Calculations on Ca2MnO6Ti (space group P4/mmm, no. 123) with DFT (PBE) (remark: not the ground state; doubtful: it includes the strain energy of another functional's geometry) yield a formation energy of -2.66 eV per atom.
Calculations on I2V (space group P-3m1, no. 164) with PBE+D3(BJ) yield a volume of 30.7 Å³ per atom.
With r²SCAN+rVV10, we obtain for Cd3STe2 (space group Cm, no. 8) a hole mass (harmonic mean over directions) of 0.220 m_e.
Calculations on α-Ga2O3 (space group R-3c, no. 167) (+1.6% biaxial strain parallel to (0001), zero out-of-plane strain) with RPBE yield a calculated smallest direct gap of 2.733 eV. In the lab, unstrained Ga2O3 (α (corundum), R-3c) shows a smallest direct gap of 5.3 eV.